| compound | space group | system | method | remark | result |
|---|---|---|---|---|---|
| bare W(110) surface | - | reaction Hf(NMe2)4 → C8H23HfN4* + H* (by C-H scission; Hf(NMe2)4 = tetrakis(dimethylamido)hafnium) at a full inhibitor layer of thiophene (bound by thiophene → C4H4S*; 2.7 per nm²), supercell area of 1.48 nm² | optB88-vdW//r²SCAN+rVV10 | not checked against measurements | apparent activation energy relative to the separated reactants -0.04 eV; energy barrier with respect to the adsorbed state 1.10 eV; TS energy on the inhibited surface relative to that on the uninhibited surface, each at its best site 2.89 eV; reaction energy with the products still adsorbed, referenced to the separated reactants -0.44 eV |
| fluorite calcium fluoride | - | oxygen-oxygen pair (OF–OF), charge 0, atom: Ca with 2 O at 2.25 to 2.26 Å and 6 F at 2.30 to 2.38 Å, 2.3 Å from the defect | PBEsol ΔSCF on r²SCAN geometries | such values missed their lab check, which had only other elements | Ca 2p core-level binding energy shift from the defect-free crystal -0.95 eV |
| Cl-terminated Si(100)-(2×1) (one Cl per dimer atom) | - | etch step (*Si)2(*SiCl)SiCl + HF(g) → (*Si)2(*SiCl)SiF + HCl(g) (HF replacing Cl), in-plane cell area of 1.18 nm² | transition-state theory on rev-vdW-DF2//r²SCAN+rVV10 | r2SCAN+rVV10 missed its lab check on barriers | log10 of the elementary-step rate per free surface site in s⁻¹ from the gas at p = 1 Torr and T = 25 °C -9.6; log10 of the elementary-step rate per free surface site in s⁻¹ from the gas at p = 1 Torr and T = 250 °C -4.2; log10 of the elementary-step rate per free surface site in s⁻¹ from the gas at p = 1 Torr and T = 600 °C -1.2; base-10 logarithm of the first-order rate constant in s⁻¹ for reaction of the adsorbed reactant at 25 °C -3.6 |
| Os2Al3 | No. 139 | interstitial aluminum (Al_i) | PBEsol + transition-state theory with r²SCAN vibrations | the same calculation in r2SCAN missed its lab check on diffusion in compounds; the barrier is too low for transition-state theory; uses lower magnetic states in which it wasn't relaxed | log10 D_defect (cm²/s) at 300 °C, in-plane (⊥ c) -3.5 |
| dissociation of adsorbed C2H5 into adsorbed C2H4 and H on Mo/N-terminated β-Mo2N(001) | - | - | rev-vdW-DF2 | not checked against measurements | ΔrE for separately adsorbed species -0.39 eV |
| cleavage of the AsFCl–F bond in gas-phase AsF2Cl | - | - | CCSD(T)//ωB97X-D3(BJ) | not checked against measurements | BDE(0 K) 4.80 eV |
| underdense amorphous InGaZnO4 of density 5.24 g/cm³ | - | O atom (neighbours Ga at 1.90 Å (which has 4 O), Ga at 1.90 Å (5 O), Zn at 2.03 Å (5 O), Zn at 2.23 Å (4 O); 3.82 Å from the defect) at an O vacancy holding two H (charge 0; as two H on metals; the missing O was bonded to 2 In and 2 Zn; nearest metals In at 1.9 Å, In at 2.2 Å, Zn at 2.3 Å, Zn at 2.3 Å and Ga at 3.4 Å) | HSE06 ΔSCF on r²SCAN geometries | not checked against measurements; a learned potential made the glass | O 1s core-level binding energy shift relative to the O average in the defect-free film 0.44 eV |
| alpha-quartz SiO2 | P3221 | vacancy of O, charge +1, spin 1/2, about C1 symmetry, nucleus: O with 2 Si at 1.61 to 1.62 Å, 1.62 Å from the atom with the most spin, the 2nd highest in isotropic coupling's size of 3 such | HSE06 hybrid DFT | this charge is never the stable one | ¹⁷O A-tensor eigenvalue of smallest magnitude -80.4 MHz; oxygen-17 hyperfine interaction tensor eigenvalue with the middle absolute value -81.4 MHz; principal component of A(¹⁷O) with the largest absolute value -102 MHz; core spin-polarisation contribution to A_iso(¹⁷O) 3.77 MHz |
| pair of neutral Mn and Co atoms in vacuum | - | b = 0 trajectory on the lowest electronic state found, as a function of relative translational energy | scalar-relativistic MP2 | not checked against measurements; less sure, as one determinant describes the pair poorly; far from CCSD(T), as second order isn't enough | classical turning point at 3 eV 1.315 Å |
| fluorinated α-Al2O3(1-102), with 8.2 terminal F and 8.2 bridging F per nm² | - | band of the Al-F stretch of F bonded to Al (mixed with the motion of the slab's own bonds; the higher in wavenumber of 2 such; one mode per cell), simulation cell of 1.2 nm² | rev-vdW-DF2 | not checked against measurements | IR intensity per cell with the field normal to the surface 550 km/mol |
| Langmuir–Hinshelwood step Zn(C2H5)* + MoF5* → Zn(C2H5)F* + MoF4* on Mo(110) | - | - | r²SCAN+rVV10//rev-vdW-DF2 | this method puts whole depositions too far uphill | ΔrE for separately adsorbed species -0.21 eV |
| the gas-phase reaction Al(C2H5)2(EtCp) → Al(cyclo[C(CH2CH2)CHCHCHCH])(C2H5) + C2H6 | - | - | RPBE//PBE0-D3(BJ) | not checked against measurements | ΔrH(298 K) 17.5 kJ/mol |
| gas-phase reaction GaI3 + H2O → GaI2(OH) + HI | - | - | r²SCAN-D4//PBE0-D3(BJ) | not checked against measurements | ΔH_rxn at 298 K 64.7 kJ/mol |
| a-Ta2O5 with a surface OH coverage of 4.7 per nm² | - | tetrakis(dimethylamido)hafnium adsorbed, 10 Pa gas pressure, 1.27 nm² cell | transition-state theory on r²SCAN+rVV10 | not checked against measurements; one patch of a glass that a learned potential made; the slab has a lower form | log10(equilibrium coverage) of the molecularly adsorbed species at 250 °C, as a fraction of sites and with reactions neglected 0.0 |
| the reaction CH2NH2* → CHNH2* + H* on Al/Ni-terminated NiAl(110) | - | - | harmonic transition-state theory on r²SCAN+rVV10//rev-vdW-DF2 | the same calculation in rev-vdW-DF2 missed its lab check on barriers | base-10 logarithm of the forward reaction rate constant in s⁻¹ at 200 °C 6.9; base-10 logarithm of the forward reaction rate constant in s⁻¹ at 300 °C 7.9; base-10 logarithm of the forward reaction rate constant in s⁻¹ at 400 °C 8.6; log10 kb (s⁻¹ per site, unit coverages) at 300 °C 8.6 |
| aqueous [Ta(C2O4)(OH)3(H2O)] | - | distorted octahedral, singlet, ligand bound by 2 carboxyl O; ligand, in any protonation state: oxalate | ωB97M-V/SMD//B3LYP-D4 with no outer waters | - | intrinsic atomic orbital partial charge on tantalum 2.02 e; intrinsic atomic orbital charge on the oxalate ligand -1.25 e; net IAO charge on the coordinated water molecule 0.19 e; IAO charge per coordinated OH group (avg.) -0.32 e; highest IAO charge on any H atom 0.446 e |
| amorphous In-Ga-Zn oxide (In:Ga:Zn = 1:2:1) | - | In atom (neighbours O at 2.09, 2.09, 2.11, 2.19 and 2.24 Å; nearest metal Zn at 3.09 Å; 2.74 Å from the defect) at interstitial H (charge 0; as unbonded H; nearest metals Zn at 2.3 Å, Ga at 2.5 Å, Zn at 2.7 Å, Ga at 2.7 Å and In at 2.7 Å) | HSE06 on r²SCAN geometries | a learned potential made the glass; this method's Ga and In couplings were 30 to 70% too small in two measured radicals; the isotropic part lacks core polarization; this form is never the stable one in HSE06 | isotropic hyperfine interaction with the indium-115 nucleus -71.9 MHz; principal ¹¹⁵In hyperfine coupling constant of least magnitude -70.4 MHz; intermediate-magnitude principal value of the ¹¹⁵In hyperfine tensor -72.1 MHz; principal value of A(¹¹⁵In) with the largest magnitude -73.1 MHz |
| dissociative electron capture by gaseous S(O)H to give SO + H⁻ | - | - | CCSD(T)//ωB97X-D3(BJ) | not checked against measurements | 0 K thermochemical limit for the reaction 1.73 eV |
| a free-standing (11-20) film of 10 cation layers cut from wurtzite (P63mc) ZnO | - | at +2% biaxial strain, bare | r²SCAN+rVV10 | not checked against measurements | avg. bond length (cation layer no. 1 from the surface, top/bottom avg.) 1.891 Å; avg. bond length (cation layer no. 2 from the surface, top/bottom avg.) 1.977 Å; avg. bond length (cation layer no. 3 from the surface, top/bottom avg.) 1.985 Å; avg. bond length (cation layer no. 4 from the surface, top/bottom avg.) 1.981 Å; avg. bond length (cation layer no. 5 from the surface, top/bottom avg.) 1.981 Å |
| adsorbed TiHF3 + adsorbed H → adsorbed TiF3 + adsorbed H2 on Al-terminated Al3Ti(110) | - | - | harmonic transition-state theory on r²SCAN+rVV10//rev-vdW-DF2 | the same calculation in rev-vdW-DF2 missed its lab check on barriers; the saddle is only one stage's, and another may be higher; DFT didn't follow the whole path | log10 of the forward rate constant in site⁻¹ s⁻¹ at 200 °C and unit coverages 4.5; log10 of the forward rate constant in site⁻¹ s⁻¹ at 300 °C and unit coverages 6.1; log10 of the forward rate constant in site⁻¹ s⁻¹ at 400 °C and unit coverages 7.2 |
| GaN(0001), with three Cl for every four top Ga atoms | - | etch step *GaCl2 + *N + HF(g) + HF(g) → *GaCl2-F + *N-H + HF(g) (HF splitting its H-F bond over GaCl2 and N, with a second HF as the proton's relay), cell area 1.05 nm² | r²SCAN+rVV10 | not checked against measurements; other bonds change too; the polar slab has an unscreened field; the product isn't quite the equation's | energy of reaction between the separated reactants and the separated products 0.50 eV; energy of the adsorbed products relative to the separated reactants, before desorption 0.29 eV |
| gaseous OsO2F2 | - | name: difluorodioxoosmium | ωB97M-V without VV10//ωB97X-D3(BJ) | not checked against measurements | isotropic static electronic polarizability 6.46 Å^3 |
| WSi2 | I4/mmm | free-standing 0.68 nm thick (110) film, 3 atomic layers, with 5.6 O atoms/nm² adsorbed in an ordered layer on the top face, 300 K, current along [1-1-1] | r2SCAN meta-GGA | not checked against measurements | ballistic-limit G/W 5.85 G₀/nm; ballistic Landauer conductance per cross-sectional area G/A 0.665 ×10¹⁵ S/m²; ballistic conductance per unit area relative to bulk 4.36; CRTA conductivity divided by the bulk value at identical τ 2.08; fraction of the adsorbate-free film's ballistic conductance along the same lattice direction 0.825 |
| an isolated pair of neutral Al and Ba atoms | - | lowest electronic state found, relative to the separate atoms | scalar-relativistic LDA | not checked against measurements | energy relative to the separated atoms at R = 0.25 Å 7633.6 eV; energy relative to the separated atoms at R = 0.3 Å 5082.1 eV; energy relative to the separated atoms at R = 0.35 Å 3486.2 eV; energy relative to the separated atoms at R = 0.4 Å 2444.0 eV; energy relative to the separated atoms at R = 0.45 Å 1765.4 eV; energy relative to the separated atoms at R = 0.5 Å 1316.4 eV |